Q: What does r2SCAN give for orthorhombic Er₂SiO₄Se in #57?
A: The rms displacement of O along the a axis at 298 K is 0.072 Å, the rms displacement of O along the b axis at 298 K is 0.074 Å, the rms displacement of O along c at 298 K is 0.076 Å, the rms displacement of Se along the a axis at 298 K is 0.082 Å, the rms displacement of Se along the b axis at 298 K is 0.089 Å and the rms displacement of Se along c at 298 K is 0.079 Å.